First-principles data

BaAl2Se4 (I422)
functional: PBE0
calculated minimum direct band gap: 4.936 eV

MgAgAsO4 (Cmcm)
functional: MS-B86bl
calculated minimum direct band gap: 2.182 eV

Na3PSe4 (Pmn21)
functional: DFT-r2SCAN
calculated minimum direct band gap: 2.360 eV

Li2Sr2PSb (P-6m2), in the unit cell of Li2Sr2PAs
functional: DFT-PBEsol
calculated minimum direct band gap: 1.053 eV

Cu2ZnSiSe2Te2 (Fmm2)
functional: WC
remark: doubtful: the gap is so narrow that the bands may be crossed or inverted
calculated minimum direct band gap: 0.099 eV

Hf2SnSe6 (P-3m1), (0001) biaxial strain, ε_∥ = +1.5%, ε_⊥ = 0
functional: rVV10
calculated minimum direct band gap: 0.960 eV

ZnSiPAs (I212121)
functional: ωB97X
calculated minimum direct band gap: 6.182 eV

CsLaTeSe (R3m)
functional: GW (G0W0@PBEsol)
calculated minimum direct band gap: 3.122 eV